DFT results

- tetragonal La2MgNi2 (space group P4/mbm), cell and coordinates from the r²SCAN meta-GGA: LAK G/A (ballistic) across (001) 0.476 ×10¹⁵ S/m², G/A (ballistic) across (100) 0.381 ×10¹⁵ S/m², G/A (ballistic) across (110) 0.382 ×10¹⁵ S/m², G/A (ballistic) across (101) 0.476 ×10¹⁵ S/m², G/A (ballistic) across (111) 0.466 ×10¹⁵ S/m²
- orthorhombic Ni3Sb (space group Pmmn), cell chosen so that a < b: RPBE (remark: not checked against measurements) G/A (ballistic) across (111) 0.843 ×10¹⁵ S/m², ballistic conductance per area, mean over all planes 0.816 ×10¹⁵ S/m²
- YIr3B2 (space group P6/mmm), r2SCAN structure: LAK G/A (ballistic) across (0001) 0.601 ×10¹⁵ S/m², G/A (ballistic) across (10-10) 0.342 ×10¹⁵ S/m², G/A (ballistic) across (11-20) 0.344 ×10¹⁵ S/m², G/A (ballistic) across (10-11) 0.552 ×10¹⁵ S/m²
- orthorhombic LuPd2Si (space group Pnma), r2SCAN-optimized geometry, lattice parameters a > b > c: PBEsol G/A (ballistic) across (111) 0.254 ×10¹⁵ S/m²
- rhombohedral Li3Ga2 (space group R-3m), cell and coordinates from the r²SCAN meta-GGA: LAK G/A (ballistic) across (0001) 0.428 ×10¹⁵ S/m², G/A (ballistic) across (10-10) 0.501 ×10¹⁵ S/m², G/A (ballistic) across (11-20) 0.498 ×10¹⁵ S/m², G/A (ballistic) across (10-11) 0.486 ×10¹⁵ S/m²
- orthorhombic KHg2 (space group Imma), r2SCAN-relaxed structure, a < b < c: PBEsol G/A (ballistic) across (111) 0.426 ×10¹⁵ S/m²
- orthorhombic BaAl2Si2 (space group Pnma), after r2SCAN structural relaxation, unit cell with b < a < c: HSE06 (remark: its Fermi surface is small, so slight doping could change this greatly) G/A (ballistic) across (111) 0.0320 ×10¹⁵ S/m²
- Pd2Tl (space group Pnma), r2SCAN structure, axes b < a < c: HSE06 G/A (ballistic) across (111) 0.531 ×10¹⁵ S/m²